First-principles data

| Crystal | Symmetry | Case | Functional | Remark | Result |
|---|---|---|---|---|---|
| Sn4HfS9Se | Cm, no. 8 | - | rVV10 | doubtful | hole mass (harmonic mean over directions) 0.488 m_e |
| Ru3Cr | P-6m2, no. 187 | - | r2SCAN | - | lattice constant a 2.678 Å; lattice constant c 8.414 Å |
| U2PN2 | P-3m1 | (10-11) surface, 11.6 Å film | PBEsol | doubtful | largest spin moment on one atom 1.238 μB |
| CsRhSe2 | P-3m1 | (11-20) surface, 7.7 Å film | HISS | - | ionization potential 3.85 eV |
| Nb3V2N5 | P-6m2 | neutral N vacancy (next to 3 Nb and 3 V), 40-atom cell | PBEsol | - | density of states within about 0.4 eV of the Fermi level 0.323 states/eV per atom |
| Lu2Sn2O7 (lutetium stannate) | Fd-3m, no. 227 | - | HSE03 | - | calculated widest gap near the Fermi level 4.180 eV; calculated gap between filled and empty levels 4.180 eV |
| Co2IrTi3 | P4/mmm, no. 123 | Mn atom occupying a Co lattice site, 1 out of 8 | r2SCAN | doubtful | net spin moment of the cell 8.363 μB |
| Ga2GeO5 | Pnnm | B substituting for Ga (5-fold site), 1 in 8 | HSE06 | - | calculated widest gap near the Fermi level 4.365 eV; calculated gap between filled and empty levels 4.365 eV |
| ZnPdZrMg (110) surface | F-43m, no. 216 | 18.3 Å thick | HSE06 | - | calculated band gap 0.00 eV |
| W2Ta2S7Te | P1, no. 1 | neutral S vacancy (site 6 of 7), periodic cell with 24 atoms | r2SCAN+D3(BJ) | - | mean outward shift of the defect site's first shell of neighbours -0.120 Å; largest shift of a host atom 0.168 Å |
| CrAuTe2 (10-10) surface | R-3m, no. 166 | 3.4 Å thick | r2SCAN | - | net magnetic moment 0.79 μB per atom |
| Cu2B2S3Se | C2, no. 5 | P atom occupying a S lattice site (site 2 of 2), 1 out of 12 | r2SCAN | - | substitution energy 1.03 eV |
| Nb5ZrN6 | R32, no. 155 | - | HSE06 | - | density of states within about 0.4 eV of the Fermi level 0.233 states/eV per atom |
| Hg8Be2Se6TeS3 | C2, no. 5 | - | HSE06 | doubtful: it includes the strain energy of another functional's geometry | energy of mixing from BeHg4Se3Te2 and BeHg4Se3S2 in the Imm2 structure 4.623 meV/atom |
| FePt2 | I4/mmm | (110) surface, 9.6 Å film | PBEsol | - | net magnetic moment 1.24 μB per atom |
| Ga2Fe2S5 | P63/mmc, no. 194 | two-dimensional (2D) nanosheet, 1L | LDA | not the ground state; doubtful: the cells may differ in a second way, such as a distortion that only some of them made, so their differences needn't come from the stated change | density of states within about 0.2 eV of the Fermi level 0.844 states/eV per atom |